DFT results

Within r2SCAN+rVV10, a tetragonal Ta2Ni(211)/cubic PtSn2(110) junction is found to have an ideal work of separation (W_sep) of 3.12 J m⁻², a d_min (film–substrate) of 2.57 angstrom and a Φ(Ta2Ni) − Φ(PtSn2) of -0.19 eV.
Within r2SCAN+rVV10, Os(0001) on a berlinite-type GaPO4(01−12) substrate (remark: this method failed a lab check: a work of adhesion's change between two substrates) is found to have a separation work of 1.64 J m⁻², an adhesion energy W_ad (capped at twice the metal's surface energy) of 1.64 J m⁻² and an equilibrium contact angle of 123 deg.
Within r2SCAN+rVV10, a hexagonal HfB2(10-11)/monoclinic Lu2SiO5(20-1) junction (remark: this method failed a lab check: work of separation) is found to have an ideal work of separation (W_sep) of 1.45 J m⁻².
Within HSE06 + spin-orbit coupling, the Si0.90625Sn0.09375/Ge interface on a (110) Si0.25Ge0.75 substrate is found to have a conduction-band edge of Ge above that of Si0.90625Sn0.09375 of 0.333 eV, a valence-band edge of Si0.90625Sn0.09375 above that of Ge of -0.541 eV, a calculated bandgap of Si0.90625Sn0.09375 of 0.854 eV and a calculated bandgap of Ge of 0.646 eV.
Within r2SCAN with HSE06 band edges, Pt3Pb on ZnO(10-10) (remark: this method failed its lab check) is found to have an n-SBH of 0.19 eV and a p-SBH of 2.31 eV.
a Zr3Ti gate electrode on a-ZrO2 was studied in r2SCAN (remark: a learned potential made the glass), where its work function Φ of the detached electrode equals 3.485 eV and its unrelaxed W_sep equals 4.304 J m⁻².
Within HSE06 + spin-orbit coupling, Zn0.125Mg0.875S0.875Se0.125/Ge0.9375Sn0.0625 on GaAs(110) (remark: this method failed a lab check: barrier for electrons) is found to have a conduction-band edge of Ge0.9375Sn0.0625 above that of Zn0.125Mg0.875S0.875Se0.125 of -0.436 eV.
Within r2SCAN+rVV10, a tetragonal Pd4S(100)/hexagonal ZnO(11-20) junction (remark: this method failed a lab check: work of separation) is found to have an ideal work of separation (W_sep) of 1.80 J m⁻².
a crystalline TiW gate electrode on a-ZrO2, with 4.5 interfacial O atoms per nm² was studied in r2SCAN with HSE06 band edges (remark: a learned potential made the glass; doubtful), where its p-SBH equals 4.081 eV.
an interfacial Mn impurity occupying the Al, Ga or In site in the In0.5Al0.5As-on-In0.5Ga0.5As(001) heterostructure (1.44 x 10^14 cm^-2) was studied in r2SCAN, where its energy on the Al site in the first atomic layer of In0.5Al0.5As relative to the main interface site equals 0.05 eV, its energy for In-site substitution in the In0.5Al0.5As interior with respect to the main interfacial site equals 0.21 eV and its energy for Al-site substitution in the In0.5Al0.5As interior with respect to the main interfacial site equals 0.10 eV.
a cubic LaPt2(100)/rhombohedral LaCuO2(01-12) junction was studied in r2SCAN+rVV10 (remark: this method failed a lab check: work of separation), where its ideal work of separation (W_sep) equals 1.43 J m⁻².
Within r2SCAN with HSE06 band edges, PdBi2 on 4H-SiC(000-1) (remark: this method failed its lab check) is found to have an n-SBH of 1.11 eV and a p-SBH of 2.03 eV.
Within r2SCAN+rVV10, a cubic CoSi2(111)/trigonal SrMg2Sb2(0001) junction is found to have a d_min (film–substrate) of 2.63 angstrom and an interface dipole potential of 1.43 eV.
P63/mmc Ta2GaC(0001) on P-4m2 HgCdTe2(100) [zincblende (110)] was studied in r2SCAN+rVV10, where its d_min (film–substrate) equals 2.72 angstrom and its interface dipole potential equals 0.85 eV.
Within r2SCAN+rVV10, an orthorhombic Hf3AlN(010)/cubic Li2Te(110) junction is found to have a d_min (film–substrate) of 2.97 angstrom and an interface dipole potential of 0.77 eV.
Within r2SCAN+rVV10 with HSE06 band edges, the tetragonal Ba2Nb5O9(001)/InSe(0001) [P-6m2] contact (remark: this method failed a lab check: a barrier's change between two metals on one substrate) is found to have an n-SBH of -0.19 eV and a p-SBH of 1.29 eV.
substitutional Ga at the Al(001)/Si(001) interface, on the Si site (1.69 x 10^14 cm^-2) was studied in HSE06 (remark: another sort of site lies lower; an idealized interface; the same calculation in r2SCAN failed its lab check), where its electron Schottky barrier height equals 0.90 eV and its valence-band Schottky barrier equals 0.25 eV.
Fm-3m Rh(100) on P63/mmc MgMoN2(10-12) was studied in r2SCAN+rVV10, where its d_min (film–substrate) equals 1.97 angstrom and its interface dipole potential equals 0.69 eV.
RuAl(110) on a rock salt-type MgO(110) substrate was studied in r2SCAN+rVV10 (remark: this method failed a lab check: a work of adhesion's change between two substrates), where its separation work equals 2.23 J m⁻², its adhesion energy W_ad (capped at twice the metal's surface energy) equals 2.23 J m⁻² and its equilibrium contact angle equals 100 deg.
a ζ-Fe2N-type W2C(010)/cubic SrN2O6(111) junction was studied in r2SCAN+rVV10 (remark: this method failed a lab check: work of separation), where its ideal work of separation (W_sep) equals 2.86 J m⁻².
the AlP0.875Sb0.125/Ge0.875Sn0.125 interface on a (110) Ge substrate was studied in HSE06 + spin-orbit coupling (remark: this method failed a lab check: barrier for electrons), where its conduction-band edge of Ge0.875Sn0.125 above that of AlP0.875Sb0.125 equals 0.051 eV.
the SrSi/Ga2AsSb(110) interface was studied in r2SCAN with HSE06 band edges (remark: this method failed its lab check), where its n-SBH equals 0.07 eV and its p-SBH equals 0.34 eV.
Within r2SCAN+rVV10, a ferroelectric orthorhombic HfO2(100)/cubic NbN(100) junction (remark: this method missed its lab check) is found to have a zero-frequency relative permittivity of the film's bulk crystal in the out-of-plane direction of 18.5 and a bulk high-frequency dielectric constant of the film material along the film normal of 4.67.
the WSi2/Ga2AsSb(110) interface was studied in r2SCAN, where its interface energy E_int equals 1.73 J m⁻².
Within r2SCAN with HSE06 band edges, a V3Co gate electrode on a-HfO2 (remark: a learned potential made the glass; doubtful) is found to have a p-SBH of 4.066 eV.
Within r2SCAN, zinc occupying Ge or Si lattice sites at the interface of Si0.5Ge0.5 on (111)-oriented silicon (1.95 x 10^14 cm^-2) (remark: the alloy is an ordered stand-in) is found to have a substitutional impurity energy in the bulk of the silicon, referenced to the principal interfacial site of 0.45 eV, an E(Si site, 6th atomic layer of Si) − E(main interface site) of 0.45 eV, an energy change on moving the impurity from the main interface site to a substitutional site in the third atomic layer of Si of 0.42 eV, an energy on the substitutional site in the first atomic layer of Si relative to the main interface site of 0.30 eV, an energy on the Ge site in the first atomic layer of Si0.5Ge0.5 relative to the main interface site of 0.08 eV and an energy on the Si site in the first atomic layer of Si0.5Ge0.5 relative to the main interface site of 0.03 eV.
a rock-salt NiO(100)/monoclinic SrBi2O4(100) junction was studied in r2SCAN+rVV10, where its ideal work of separation (W_sep) equals 0.60 J m⁻², its d_min (film–substrate) equals 2.28 angstrom and its interface dipole potential equals 0.90 eV.
Within r2SCAN+rVV10 with HSE06 band edges, the 2D heterostructure MoS2/MoTeSe (remark: this method failed a lab check: barrier for holes) is found to have a valence-band edge of MoTeSe above that of MoS2 of 0.459 eV.
Within r2SCAN+rVV10, I41/a SrZnF4(001) on I-42d ZnGeP2(100) is found to have an ideal work of separation (W_sep) of 0.64 J m⁻², a d_min (film–substrate) of 2.03 angstrom and an interface dipole potential of -1.37 eV.
Within r2SCAN, the Nb3In/Si(100) interface is found to have an interface energy E_int of 0.31 J m⁻².
a tetragonal AgYTe2(100)/TiO2(100) [P42/mnm] junction was studied in r2SCAN+rVV10, where its ideal work of separation (W_sep) equals 0.68 J m⁻², its d_min (film–substrate) equals 2.19 angstrom and its interface dipole potential equals 0.38 eV.
Within r2SCAN+rVV10, a trigonal Sb2Te(0001)/cubic Mo3Si(111) junction is found to have an ideal work of separation (W_sep) of 2.76 J m⁻², a d_min (film–substrate) of 2.71 angstrom and a Φ(Sb2Te) − Φ(Mo3Si) of 0.75 eV.